Computed values

We ran r²SCAN on the (110) surface of NaTlCu12Al16Th2O48 [Cmmm] (remark: may be polar) and found that its E_surf is 1.6 J m⁻². When Ag15Cd8GaGe8S32 [P1] is calculated with r²SCANh, the density ρ is 4.71 g/cm3 and the decomposition energy ΔEd (compound minus competing phases) is 32 meV atom⁻¹. When In2 Mg2 O9 Sn2 [P-3c1, #165] is calculated with r²SCAN, the formation enthalpy is -2.1 eV per atom. When Cu1 La4 Sb4 [P42/nmc, #137] is calculated with r²SCAN, the volume is 32 Å³/atom. We ran HSE06 on CaGd4Bi4O13 [C2/m] and found that its calculated minimum direct band gap is 1.83 eV. In the lab, Cr2O3 (R-3c) shows a density of 5.21 g/cm³ (specific gravity) and a cohesive energy of 2680.4 kJ/mol (298.15 K, atomisation enthalpy at 298 K). When α-Cr2O3 is calculated with r²SCAN, the density ρ is 5.24 g/cm3, the decomposition energy ΔEd (compound minus competing phases) is -154 meV atom⁻¹ and the cohesive energy (E_coh) is 5.53 eV per atom. We ran r²SCAN+rVV10 on the (001) surface of HgSnBi2 [Pmmn] and found that its E_surf is 0.5 J m⁻². We ran r²SCAN on Gd2GaHf3N3 [Cmcm] and found that its net spin moment is 0.0 μB/atom.